First-principles data

Task: estimate the HSE06 on r2SCAN geometries result for an O atom (bonded to 1 Ga and 2 Zn; 3.49 Å from the defect) at an O vacancy (charge 0; the missing O was bonded to 1 Ga and 2 Zn; nearest metals Ga at 1.4 Å, Zn at 1.8 Å, Ga at 2.9 Å, Zn at 3.1 Å and Ga at 3.8 Å) in amorphous InGaZnO4 of low density (5.53 g/cm³) (remark: such values missed their lab check; a learned potential made the glass).
Answer: ¹⁷O quadrupole coupling C_Q (eQV_zz/h) -5.67 MHz

Task: estimate the DFT-PBEsol result for S occupying an interfacial Si site in the coincidence-matched Si-terminated CoSi₂(111)/N-terminated WC-type TaN(0001) heterostructure (Γ = 1/0.86 atoms/nm², 7:12 interface supercell, twisted by 10.9°, TaN lattice strained -2.2% and -2.2%) (remark: the same calculation in r2SCAN missed its lab check; an idealized interface, with no sites tried inside the TaN; a lower structure may exist; the clean interface may be only metastable; the conductor would break within itself first; the fracture surfaces are metastable).
Answer: Rice-Wang strengthening energy per solute atom (positive = strengthening, negative = embrittling), solute remaining on the CoSi₂ surface -1.33 eV

Q: What does r2SCAN+rVV10 give for the reaction O-H* + Ru(PhEt)(Et-chd) → O-Ru(PhEt)(Et-chd·H)* (Ru(PhEt)(Et-chd) = (1-ethyl-1,4-cyclohexadiene)(ethylbenzene)ruthenium) at a full inhibitor layer of acetic acid (bound by AcOH + OH* → C2H3O2* + H2O; 3.4 per nm²) on amorphous SiO₂ with 4.1 OH/nm² (1.45 nm² surface unit cell) (remark: not checked against measurements; a spectator ligand has slipped on or left its metal; an unconfirmed saddle; one patch of a glass that a learned potential made; the slab has a lower form)?
A: The E_TS − E(separated reactants) is 1.91 eV, the barrier height measured from the adsorbed state is 2.73 eV and the E_TS(inhibited) − E_TS(uninhibited), each at its best site is 2.71 eV.

Q: What does LAK on r2SCAN geometries give for a Ga atom (neighbours O at 1.84, 1.85 and 1.91 Å; nearest metal Zn at 2.71 Å; 1.87 Å from the defect) with the most spin in its sphere at an O vacancy (charge +1; the missing O was bonded to 2 In and 1 Ga; nearest metals Ga at 1.9 Å, In at 2.2 Å, In at 2.3 Å, Zn at 2.9 Å and In at 3.7 Å) in amorphous indium gallium zinc oxide with an atomic ratio of In:Ga:Zn = 1:2:1 (remark: not checked against measurements; a learned potential made the glass; the isotropic part lacks core polarization; this form is never the stable one in HSE06)?
A: The Fermi contact term of the ⁶⁹Ga nucleus is 1658 MHz, the smallest-magnitude principal value of the ⁶⁹Ga hyperfine tensor is 1596 MHz, the ⁶⁹Ga hyperfine tensor eigenvalue of second-largest magnitude is 1599 MHz and the ⁶⁹Ga hyperfine coupling A_zz (largest-magnitude principal value) is 1781 MHz.

Q: What does DFT (LDA) give for ferroelectric orthorhombic (Pca2_1) ZrO₂ with 3.12% uncompensated oxygen vacancies (per O site) (monodomain (111) film under 0% biaxial epitaxial strain, Zr₃₂O₆₂ cell, long axis along 1, polarization (relative to fluorite) along 3) (remark: not checked against measurements)?
A: The effective piezoelectric coefficient d33,f of a clamped film along the film normal is -1.91 pm/V.

Task: estimate the binary-encounter-Bethe (BEB) theory on Hartree-Fock orbitals with an ωB97M-V threshold result for gaseous Sn(OH)(OiPr) (name: hydroxo(isopropoxo)tin) (remark: not checked against measurements).
Answer: peak value of the total electron ionisation cross-section Q_ion 14.7 Å² and electron kinetic energy at the ionisation cross-section peak (E_peak) 78 eV

Task: estimate the r2SCAN+rVV10 result for the reaction Si-O + H2O → Si-OH + H-O of one molecule with one Si-O bond in a-La₂Si₂O₇ (at a representative 1.6 Å Si–O bond, with the attacked Si coordinated by 4 O, and the leaving O by 1 Si and 2 La at 124° and 134° to that bond) (remark: a learned potential made the glass; other bonds change too).
Answer: zero-point energy correction to the pre-reaction complex energy (relative to the free gas and the empty glass) 0.06 eV and change in zero-point energy on reaction (from the free molecule and the empty glass) 0.09 eV

Task: estimate the DD-PBE0 on HSE06 geometries result for Ni on the Hf site (Ni_Hf) in monoclinic HfO₂ (#14) (charge -2, spin 1, about C1 symmetry, nucleus: O with 2 Hf at 2.00 to 2.06 Å and 1 Ni at 2.09 Å, 2.09 Å from the atom with the most spin).
Answer: Fermi contact hyperfine coupling a_iso of ¹⁷O -20.7 MHz, anisotropic ¹⁷O hyperfine coupling constant b (A∥ = a + 2b) -3.82 MHz, C_Q(¹⁷O) -1.74 MHz and site spin magnetisation (Voronoi-cell integration) 0.036 electrons

Task: estimate the DD-r2SCAN result for Si on Zr's site next to interstitial O in monoclinic ZrO2 (P21/c) (in its lowest form at each charge) (remark: the supercell may bias an open shell's anisotropy; not checked against measurements).
Answer: lowest principal value of the elastic dipole tensor for q = +1, E_F = E_VBM (positive = expansive) -9.9 eV, elastic dipole tensor, middle principal component, q = +1, E_F at VBM, positive if the defect expands the lattice -4.8 eV and highest elastic dipole principal value for the defect with charge +1, Fermi level at the top of the valence band (expansion positive) 11.3 eV

Q: What does BEEF-vdW on rescaled rev-vdW-DF2 geometries give for the Si-terminated C54-TiSi₂(111) slab with one In-for-Si substitution in its top atomic layer (c > b > a cell setting) (remark: the same calculation in rev-vdW-DF2 missed its lab check on pure metals; the clean surface is partly reconstructed)?
A: The E_form(In_Si) with respect to InH₃(g) − 3/2 H₂(g) and solid Si is -2.00 eV and the segregation energy ΔE_seg referenced to a like site 4.4 Å beneath the surface (negative values favour this site) is -1.86 eV.

Task: estimate the rev-vdW-DF2 result for CH₂N* → HCN* + H* on Si-terminated TiSi(210) (b < c < a) (remark: not checked against measurements).
Answer: energy of reaction with all species adsorbed separately 0.50 eV

Q: What does rev-vdW-DF2 give for one Mg-for-Si substitution 4.6 Å deep in NiSi₂(111) with Si termination?
A: The h_Mg above the clean-surface top atomic plane is -4.59 Å, the Δr(Mg) relative to the lattice site is 0.03 Å, the nearest Mg–Ni separation is 2.46 Å, the nearest Mg–Si separation is 2.70 Å, the AIM atomic charge q_Mg is 1.50 e and the maximum host-atom displacement Δr_max is 0.15 Å.

Q: What does scalar-relativistic MP2 give for an isolated neutral Ge–Ge atom pair (state: lowest found, energy reference: free atoms) (remark: not checked against measurements)?
A: The two-body interaction energy at 0.7 Å separation is 529.2 eV, the two-body interaction energy at 0.8 Å separation is 296.6 eV, the two-body interaction energy at 0.9 Å separation is 170.2 eV, the two-body interaction energy at 1 Å separation is 101.4 eV, the two-body interaction energy at 1.1 Å separation is 62.14 eV and the two-body interaction energy at 1.2 Å separation is 38.57 eV.

Task: estimate the ωB97M-V//ωB97X-D3(BJ) result for the gas-phase dissociation SiH3CH2SiH2Me⁺ → SiH2Me⁺ + CH2SiH3 (parent molecule: 1,3-disilabutane) (remark: not checked against measurements).
Answer: dissociation energy at 0 K 1.44 eV

Q: What does transition-state theory on optB88-vdW//r2SCAN+rVV10 give for the reaction Ru(EtCp)2 → Ru(EtCp)* + EtCp* (Ru(EtCp)2 = bis(ethylcyclopentadienyl)ruthenium) at a full inhibitor layer of acetylacetone (enol) (bound by Hacac → C5H7O2* + ½ H2; 2.7 per nm²) on clean tungsten (110) surface (1.48 nm² supercell, gas pressure 10 Pa) (remark: not checked against measurements; a structure isn't fully relaxed; from a constrained structure, not a true saddle; the inhibitors move aside, over an unknown barrier; with estimated vibrations)?
A: The log10(k/s⁻¹) from the adsorbed state at 250 °C is -37.2.

Task: estimate the PBE0-D3(BJ) on r2SCAN+rVV10 geometries result for the reaction Si-O + H2O → Si-OH + H-O of one molecule with one Si-O bond in Si₄₄O₆₆ model of amorphous SiOₓ with x = 1.5 (attack on Si bonded to 3 O and 1 Si, at one 1.65 Å bond chosen for a low-energy TS, the leaving O linking 2 Si at 121°) (remark: the glass is a bond-switching model).
Answer: calculated electronic gap of the cell at k = 0 before the gas molecule enters 4.65 eV, calculated E_g (supercell, Γ, pre-reaction complex) 4.62 eV and calculated E_g (supercell, Γ, product state) 4.41 eV

Task: estimate the harmonic transition-state theory on rev-vdW-DF2 result for the reaction CH2C(OH)CHCO* → CH2C(O)CHCO* + H* on Rh(111) (remark: this method missed its lab check on barriers).
Answer: log10 of the forward rate constant in s⁻¹ at 200 °C 8.3, log10 of the forward rate constant in s⁻¹ at 300 °C 9.1, log10 of the forward rate constant in s⁻¹ at 400 °C 9.7, log10 k_b (s⁻¹ per site, unit coverages) at 300 °C 6.3 and log10 of the reaction probability per incident gas molecule at 300 °C 0.0

Task: estimate the HSE06 on r2SCAN geometries result for an O atom (bonded to 2 In and 2 Zn at 1.93 to 2.20 Å) in amorphous indium gallium zinc oxide with an atomic ratio of In:Ga:Zn = 4:2:3 (defect-free, melt-quenched sample 6) (remark: such values missed their lab check; a learned potential made the glass).
Answer: ¹⁷O quadrupole coupling C_Q (eQV_zz/h) -1.23 MHz

Task: estimate the r2SCAN+rVV10 result for free-standing α-Al₂O₃ in the corundum structure (R3̄c, (0001) slab, thickness = 8 cation layers) ((a, b, c) = (4.8, 4.8, 13.0) Å for indexing, 2:1 Cl-for-O exchange on both faces, 1 O replaced per face per 20 Å² cell) (remark: not checked against measurements).
Answer: surface excess stress parallel to the cell edge of length 4.75 Å (positive values indicate tension) -5.57 N/m, diagonal component of the surface stress tensor perpendicular to the 4.75 Å lattice vector (tension taken as positive) -6.02 N/m and absolute value of the shear surface stress τ_xy with x parallel to the 4.75 Å lattice vector 1.25 N/m

Task: estimate the DFT-r2SCAN result for the C54 TiSi2(001) / about 10 Å of melt-quenched TiN / C54 TiSi2(001) junction (the lowest in energy of 3 small samples, listed from the bottom up, close-packed rows parallel, with a the shortest axis and c the longest) (remark: this method missed its lab check; a learned potential made the glass).
Answer: unrelaxed work of separation at the weakest rigid cut 3.38 J/m^2, rigid work of separation (between the lower TiSi2 and the TiN) 3.38 J/m² and rigid work of separation (between the TiN and the upper TiSi2) 5.22 J/m²

Task: estimate the HSE06 on r2SCAN+rVV10 geometries result for wurtzite AlN with Zn on 25% of the cation sites and V on 12.5% of the cation sites (stress-free, one quasi-random Al30Zn12V6N48 cell, lowest unconstrained path found for polarization reversal in 48 formula units) (remark: not checked against measurements).
Answer: ferroelectric switching barrier 64.8 meV per formula unit

Q: What does DFT-r2SCAN give for interstitial H near the interface of Si4O5N2 on Si(001) (0.5 Å into the amorphous Si4O5N2 from interface 1, bonded to 1 Si at charge +1, bonded to 1 Si at charge -1) (remark: one site in one model; includes a wider rearrangement of the stack; not converged with the cell's size; the same calculation in HSE06 missed its lab check)?
A: The thermodynamic charge-state transition energy (+1/-1) from the top of the silicon valence band is 0.25 eV.

Task: estimate the optB88-vdW//rev-vdW-DF2 result for an adlayer of CHC on Ru(10-11) (0.93 nm² cell).
Answer: mean formation energy per adsorbate at 7.6 per nm², against CH₄(g) and H₂(g) 2.06 eV, mean formation energy per adsorbate at 8.6 per nm², against CH₄(g) and H₂(g) 2.42 eV and mean formation energy per adsorbate at 9.7 per nm², against CH₄(g) and H₂(g) 2.67 eV

Task: estimate the B3LYP-D4/C-PCM result for the aqueous reaction between the F⁻ anion and Si(OH)₂F-CH₂SiH₃ (a cluster analogue of SiC or SiCO) that breaks the Si–C linkage (3 additional explicit H₂O, etchant at 1 mol L⁻¹, associative reaction path) (remark: this method missed its lab check).
Answer: increase in Gibbs energy at 25 °C across the pair of points setting the barrier in ωB97M-V 165.7 kJ/mol